Calculated properties

InGaSe<sub>2</sub>, 2D sheet by DFT (PBE) (remark: doubtful) → electron affinity χ 4.56 eV
TiS<sub>2</sub>, 2D sheet, cell parameters taken from TiSe<sub>2</sub> by DFT (PBE) → electron affinity χ 5.69 eV
WTe<sub>2</sub>, 2D sheet, uniaxial Δa/a<sub>0</sub> = -1.5%, with a the shortest lattice vector by SCAN → electron affinity χ 3.52 eV
MoO<sub>3</sub>, 2D sheet, in-plane strain: -1.2%, biaxial by revTPSS → electron affinity χ 6.62 eV
W2Se3Te, sheet by PBE+SOC (remark: doubtful) → electron affinity χ 3.75 eV
Bi<sub>2</sub>BrICl<sub>4</sub>, 2D sheet, in-plane strain: +0.5%, biaxial by DFT (PBEsol) (remark: doubtful) → electron affinity χ 4.29 eV
GaS, sheet by HSE03 → electron affinity χ 3.62 eV
Hf<sub>2</sub>ZrTiN<sub>4</sub>Br<sub>4</sub>, 2D sheet by DFT (LDA) (remark: doubtful) → electron affinity χ 5.22 eV
Mo<sub>2</sub>SeS<sub>3</sub>, 2D sheet, uniaxial Δa/a<sub>0</sub> = +1.6%, with a the shortest lattice vector by DFT (PBEsol) → electron affinity χ 4.15 eV
ScSbTe<sub>3</sub>, 2D sheet by DFT (PBE) → electron affinity χ 4.79 eV
GeSe, 2D sheet, ΔL/L<sub>0</sub> = +2% along the in-plane direction orthogonal to a shortest lattice vector, other dimensions clamped by DFT (LDA) → electron affinity χ 3.66 eV
PbBr<sub>2</sub>, 2D sheet by DFT (PBEsol) → electron affinity χ 4.25 eV
CoCl<sub>2</sub>, 2D sheet by DFT (r2SCAN) → electron affinity χ 5.42 eV
HfSn<sub>3</sub>S<sub>7</sub>Se, 2D sheet by AM05 → electron affinity χ 5.83 eV
MoSSe, 2D sheet by DFT (LDA) → electron affinity χ 4.39 eV
In8Te4Se3S, sheet by PBE0@PBE (remark: doubtful) → electron affinity χ 3.56 eV
BiSb<sub>3</sub>S<sub>6</sub>, 2D sheet by LAK (remark: doubtful) → electron affinity χ 4.90 eV
Bi<sub>3</sub>SbTe<sub>6</sub>, 2D sheet by DFT (PBE) → electron affinity χ 4.35 eV
SrSn<sub>3</sub>O<sub>4</sub>, 2D sheet by PBE+D3 (remark: doubtful) → electron affinity χ 2.67 eV
BaSn<sub>3</sub>O<sub>4</sub>, 2D sheet by hybrid DFT (HSE06) (remark: doubtful) → electron affinity χ 3.50 eV
AlIn<sub>4</sub>GaTe<sub>3</sub>Se<sub>3</sub>, 2D sheet by HSE06@PBE (remark: doubtful) → electron affinity χ 3.68 eV
MoSeTe, 2D sheet by DFT (PBEsol) → electron affinity χ 3.69 eV
SnSSe, 2D sheet by DFT (PBEsol) → electron affinity χ 5.33 eV
MgCdCl4, sheet, +0.75% biaxial strain in its plane by r²SCAN+D3(BJ) → electron affinity χ 3.26 eV